With HSE, we obtain for a Si–Sr defect pair (Si_{La}–Sr_{La}) in hexagonal La2O3 (P-3m1, no. 164) (charge +1, spin 1/2, about C1 symmetry, nucleus: Sr with 6 O at 2.40 to 2.78 Å, part of the defect, 5.51 Å from the atom with the most spin) (remark: a lower, rearranged state exists; the isotropic part lacks core polarization) a principal HFCC A(⁸⁷Sr), smallest in magnitude of 0.00 MHz, a ⁸⁷Sr principal hyperfine coupling constant of intermediate magnitude of 0.12 MHz and a principal HFCC A(⁸⁷Sr), greatest in magnitude of 0.13 MHz.